Simulation summary

* Y3Mg3Ir2Pd (space group P-62m), (10-10) face, half a plane of YMgPd termination above Mg: r2SCAN surface energy 1.3 J/m2
* ZrCuGa (space group P63/mmc), (0001) face, half a plane of Zr termination above CuGa: r2SCAN surface energy 1.9 J/m2
* YB6 (space group Pm-3m), (100) surface, ending in half a plane of Y over B: r2SCAN surface energy 2.1 J/m2
* SrIr2Ge2 (space group I4/mmm), (103) face, Ir termination above Ge: r2SCAN surface energy 1.2 J/m2